First-principles data

Q: What does DFT-PBE give for AlInO<sub>3</sub> (space group R3c, no. 161)?
A: The aggregate compressional wave velocity V<sub>P</sub> is 7.007 km/s, the transverse acoustic velocity v<sub>T</sub> in polycrystalline form is 3.974 km/s and the Debye characteristic temperature from elastic data is 600.0 K.